Simulation summary

| compound | space group | case | method | result |
|---|---|---|---|---|
| Cu2BaO4 | Fmmm, no. 69 | temperature: 300 | r2SCAN+U | phonon thermal conductivity in the c direction at 300 K from the BTE with r2SCAN+U force constants 31.17 W/(m K) |
| Cu7Na9O8 | Amm2, no. 38 | temperature: 300 | r2SCAN+U | phonon thermal conductivity in the c direction at 300 K from the BTE with r2SCAN+U force constants 2.20 W/(m K) |
| V2HfHgO8 | I-4, no. 82 | temperature: 300 | r2SCAN+U | phonon thermal conductivity in the c direction at 300 K from the BTE with r2SCAN+U force constants 2.38 W/(m K) |
| CoBe3CuO5 | R3m, no. 160 | temperature: 300 | r2SCAN+U | phonon thermal conductivity in the c direction at 300 K from the BTE with r2SCAN+U force constants 41.56 W/(m K) |
| TiAl2MgO6 | R3, no. 146 | temperature: 300 | r2SCAN+U | phonon thermal conductivity in the c direction at 300 K from the BTE with r2SCAN+U force constants 15.40 W/(m K) |
| Ca5Mg4V6O24 | I4122 | temperature: 300 | r2SCAN+U | phonon thermal conductivity in the c direction at 300 K from the BTE with r2SCAN+U force constants 2.76 W/(m K) |
| spinel Co2MgO4 | - | temperature: 300 | r2SCAN+U | phonon thermal conductivity in the c direction at 300 K from the BTE with r2SCAN+U force constants 68.57 W/(m K); Δκ_lat/κ_lat on full isotopic enrichment of every element (r2SCAN+U, 300 K) 1.3 % |
| LuCuO2 | P63/mmc | temperature: 300 | r2SCAN+U | phonon thermal conductivity in the c direction at 300 K from the BTE with r2SCAN+U force constants 23.91 W/(m K) |
| MoMg3Cu4O8 | R-3m, no. 166 | temperature: 300, grain: 50 | r2SCAN+U | phonon thermal conductivity in the c direction at 300 K from the BTE with r2SCAN+U force constants 3.67 W/(m K); fraction of bulk lattice thermal conductivity retained at a grain size of 50 nm (300 K, r2SCAN+U) 88 % |
| TiPtO4 | Cmmm, no. 65 | temperature: 300 | r2SCAN+U | phonon thermal conductivity in the c direction at 300 K from the BTE with r2SCAN+U force constants 48.66 W/(m K) |
| Pb3Mg2GeV2O12 | I4_1/acd, no. 142 | temperature: 300 | r2SCAN+U | phonon thermal conductivity in the c direction at 300 K from the BTE with r2SCAN+U force constants 1.02 W/(m K) |
| NbVO5 | P4/n | temperature: 300 | r2SCAN+U | phonon thermal conductivity in the c direction at 300 K from the BTE with r2SCAN+U force constants 3.07 W/(m K) |